Task: estimate the HSE03+SOC result for Zr$_3$TiNb$_2$Sn$_2$Pb (#38) (remark: doubtful: it includes the strain energy of another functional's geometry).
Answer: energy of mixing from Zr3Ti3Sn2Pb and Zr3Nb3Sn2Pb in the P-62m structure -17.08 meV/atom